DFT results

Task: estimate the r2SCAN result for Lu replacing Y in Y2Co3ZnGe4 (C222, #21) (1/6 substitution) (remark: doubtful).
Answer: total spin magnetic moment of the cell 3.864 Bohr magnetons

Task: estimate the WC result for Si replacing O in rocksalt barium oxide (12.5% Si doping).
Answer: total spin magnetic moment of the cell 2 Bohr magnetons and maximum atom-resolved spin moment 0.872 Bohr magnetons

Q: What does TASK give for Sn replacing vanadium in magnesium orthovanadate (R-3m, #166) (1/4 substitution)?
A: The total spin magnetic moment of the cell is 1 Bohr magnetons and the maximum atom-resolved spin moment is 0.275 Bohr magnetons.

Task: estimate the r2SCAN result for a neutral In vacancy (site 1 of 4) in In4Al4PAs7 (R3m) (48-atom cell) (remark: doubtful).
Answer: total spin magnetic moment of the cell 0.989 Bohr magnetons

Q: What does r2SCAN+rVV10 give for the neutral Sb vacancy (site 3 of 3) in ScSb3Se4Te2 (P1, #1) (30-atom supercell) (remark: doubtful: the moment doesn't fit the electron count, so bands are partly filled on this k-mesh)?
A: The total spin magnetic moment of the cell is 0.646 Bohr magnetons and the maximum atom-resolved spin moment is 0.143 Bohr magnetons.

Q: What does r2SCAN+rVV10 give for Cd replacing Bi in Zn2BiVO6 (P-1, #2) (1/4 substitution)?
A: The total spin magnetic moment of the cell is 1 Bohr magnetons and the maximum atom-resolved spin moment is 0.510 Bohr magnetons.

Task: estimate the LDA result for a neutral Zn vacancy (site 3 of 3) in CdZn6S7 (C2) (28-atom cell) (remark: doubtful).
Answer: total spin magnetic moment of the cell 0.307 Bohr magnetons and maximum atom-resolved spin moment 0.102 Bohr magnetons

Q: What does PBEsol give for the neutral Te vacancy (5-fold site) in Sr2HfTe4 (Pbam, #55) (28-atom supercell) (remark: doubtful: the moment doesn't fit the electron count, so bands are partly filled on this k-mesh)?
A: The total spin magnetic moment of the cell is 0.779 Bohr magnetons and the maximum atom-resolved spin moment is 0.041 Bohr magnetons.